First-principles data

* C [Fd-3m, #227], substitutional Na impurity, charge 0, spin 3/2, about Td symmetry, nucleus: C with 4 C at 1.52 to 1.54 Å, 3.67 Å from the atom with the most spin, mean of 12 alike: PBEsol on HSE06 geometries isotropic ¹³C hyperfine coupling constant 2.48 MHz, b(¹³C) (where A∥ = a + 2b) 0.52 MHz, Voronoi spin population of the atom 0.010 electrons
* 4H-SiC [P63mc], Ga on Si's site next to interstitial F, 4H polytype, charge -1, spin 1/2, on the hexagonal site of Si, about C1 symmetry, nucleus: C with 3 Si at 1.85 to 1.87 Å and 1 Ga at 1.93 Å, 3.45 Å from the atom with the most spin: r²SCAN on HSE06 geometries (remark: this charge is never the stable one; in a test radical the isotropic part was over 25% off the all-electron value) isotropic ¹³C hyperfine coupling constant 12.8 MHz, b(¹³C) (where A∥ = a + 2b) 5.40 MHz